First-principles data

crystal & space group & case & method & remark & result \\
\hline
GdAu₂Si₂ & I4/mmm & (100) surface, slab thickness = 8.5 Å & HSE06 & - & density of states within about 0.2 eV of the Fermi level 0.363 states/eV per atom; spin polarisation near the Fermi level 31.37 %; largest spin moment on one atom 7.241 μB \\
V₄AuAsN₂ & P-6m2 & - & WC & - & density of states within about 0.2 eV of the Fermi level 0.774 states/eV per atom \\
LaCo₄B₄ & P4₂/n & (001) surface, slab thickness = 5.6 Å & MS-PBEl & - & density of states within about 0.2 eV of the Fermi level 0.718 states/eV per atom \\
Mn₃Co & Fm-3m & (110) surface, slab thickness = 7.9 Å & HSE06 & - & density of states within about 0.2 eV of the Fermi level 0.275 states/eV per atom; spin polarisation near the Fermi level -4.93 %; largest spin moment on one atom 4.226 μB \\
ordered LaAgSi₀.₅Sn₀.₅ & P3m1 & - & HSE06 & - & density of states within about 0.2 eV of the Fermi level 0.126 states/eV per atom \\
Sc2SnN & - & (11-20) film, about 10 Å thick (on the ordered crystal's own axes) & WC & - & density of states within about 0.2 eV of the Fermi level 0.473 states/eV per atom \\
V₃CrMn & Cmcm & (001) surface, slab thickness = 4.0 Å & LDA & - & density of states within about 0.2 eV of the Fermi level 1.529 states/eV per atom \\
Ni₂Ag₂In₅Bi & P3m1 & (11-20) surface, slab thickness = 9.0 Å & optPBE-vdW & - & density of states within about 0.2 eV of the Fermi level 0.473 states/eV per atom \\
MoVSeTe₃ & C2/m & two-dimensional crystal, 4L & rev-vdW-DF2 & - & density of states within about 0.2 eV of the Fermi level 0.691 states/eV per atom \\
tin & Pa-3 & (110) surface, slab thickness = 8.5 Å & PBEsol & - & density of states within about 0.2 eV of the Fermi level 0.528 states/eV per atom \\
Cr2AgS4 & C2/m & (001) surface, 15.8 Å film & HSE06 & - & density of states within about 0.2 eV of the Fermi level 0.129 states/eV per atom; spin polarisation near the Fermi level 96.19 %; largest spin moment on one atom 2.893 μB \\
CaYCu2Ga4 & Amm2 & (110) surface, 3.6 Å film & HSE06 & - & density of states within about 0.2 eV of the Fermi level 0.439 states/eV per atom \\
CoPt₅ & Cmmm & - & HSE03 & - & density of states within about 0.2 eV of the Fermi level 0.573 states/eV per atom; spin polarisation near the Fermi level 4.62 %; largest spin moment on one atom 2.524 μB \\
La3Ir2PtSn3 & P-62m & - & PBEsol & - & density of states within about 0.2 eV of the Fermi level 0.505 states/eV per atom; shear modulus (Hill average) 50.10 GPa; Young's modulus (Hill average) 131.2 GPa; elastic constant C11 173.1 GPa; elastic constant C12 75.70 GPa; elastic constant C13 87.72 GPa \\
Zr₆CuAs₂ & P-62m & (10-10) surface, slab thickness = 6.4 Å & optPBE-vdW & - & density of states within about 0.2 eV of the Fermi level 1.524 states/eV per atom \\
Sc₃Pd₂In₃ & P-62m & - & r²SCAN+rVV10+SOC & - & density of states within about 0.2 eV of the Fermi level 0.561 states/eV per atom \\
Ti₅Ru₄Al & P4/mmm & (101) surface, slab thickness = 12.0 Å & vdW-DF3-opt2 & - & density of states within about 0.2 eV of the Fermi level 0.625 states/eV per atom \\
Mn₅ZnGa₄ & P4/mmm & (110) surface, slab thickness = 7.6 Å & PBEsol & - & density of states within about 0.2 eV of the Fermi level 0.712 states/eV per atom; spin polarisation near the Fermi level -7.68 %; largest spin moment on one atom 3.120 μB \\
Mo8Cr & I4/mmm & - & vdW-DF-C09 & - & density of states within about 0.2 eV of the Fermi level 0.639 states/eV per atom \\
Ta₄Ga₂C & - & slab cut parallel to the (100) plane, ca. 7 Å thick, in the ordered crystal's own setting, outermost Ta sites occupied by Zr & r²SCAN & - & density of states within about 0.2 eV of the Fermi level 0.631 states/eV per atom \\
TaMn₂Co₃ & Cmmm & (010) surface, slab thickness = 6.2 Å & PBEsol & - & density of states within about 0.2 eV of the Fermi level 0.893 states/eV per atom; spin polarisation near the Fermi level 3.51 %; largest spin moment on one atom 3.433 μB \\
SrRuSb₂ & P4/nmm & - & r²SCAN+D3(BJ)-ATM & doubtful & density of states within about 0.2 eV of the Fermi level 0.371 states/eV per atom \\
Hf2Zr2VN5 & C2/m & - & PBEsol & - & density of states within about 0.2 eV of the Fermi level 0.374 states/eV per atom; spin polarisation near the Fermi level -6.55 %; shear modulus (Hill average) 156.8 GPa; Young's modulus (Hill average) 393.1 GPa; largest spin moment on one atom 0.580 μB; Poisson's ratio (Hill average) 0.253 \\
FePt₂Au & P4/mmm & (110) surface, slab thickness = 5.9 Å & v2-sregTM & - & density of states within about 0.2 eV of the Fermi level 0.766 states/eV per atom; spin polarisation near the Fermi level -48.62 %; largest spin moment on one atom 3.273 μB \\